Calculated properties

With r²SCAN on r²SCAN+rVV10 geometries, we obtain for a surface Mo atom (bonded to 10 Mo, and to Al of the adsorbate; 0.1 Å below the adsorbate-free surface's top heavy atom; one of 2 alike) beside the adsorbed product of the step AlMe3 → AlMe2* + Me* on adsorbate-free Mo(110) (0.89 nm⁻² coverage) (remark: the product may have lower forms) a Mo Bader charge (ground state) of -0.33 e and a net Bader charge of the core-ionized molybdenum atom, core-hole charge included of -0.78 e. With HISS, we obtain for H interstitial in amorphous In-Ga-Zn-O (In:Ga:Zn = 2:1:1) (E$_F$ − E$_{CBM}$ = 0, Δμ = 0 with respect to ½H$_2$) (remark: a learned potential made the glass; not checked against measurements) a sample-to-sample standard deviation of the lowest-energy-site formation energy, charge state +1 of 0.17 eV and an inter-sample SD of ΔE$_f$ at the energetically preferred site in the -1 charge state (only the hydride included in the -1 state) of 0.18 eV.